amorphous Ga₂O₃ with one added Cu atom, charge +1 e, most stable site in each amorphous cell, cell-averaged by r2SCAN meta-GGA (remark: a learned potential made the glass) → Bader charge of Cu 0.68 e, total magnetisation 0 μ_B